We ran PW91 on orthorhombic ZrPtSi2 (Pmc2_1) and found that its E_f is -0.57 eV/atom.